First-principles data

| compound | space group | method | m* of holes parallel to the (001) plane [mₑ] |
|---|---|---|---|
| CsBe2VF8 | R-3, rhombohedral | r2SCAN+U | 24 |